Simulation summary

compound, space group, case, functional, remark, computed band gap [eV]
monoclinic Th3B2C3(110) surface, "P2/m, No. 10", t_film = 13.0 Å, r2SCAN meta-GGA, -, 0.00
rhombohedral Cd2SSe(11-20) surface, "R-3m, No. 166", t_film = 4.0 Å, GGA-PBEsol, -, 1.07
GaAlSbAs, P3m1, -, HSE06@PBE, -, 0.90
InBPAs, P3m1, "(11-20) surface, 5.6 Å film", revPBE, doubtful: so small a gap may close between the k-points, 0.09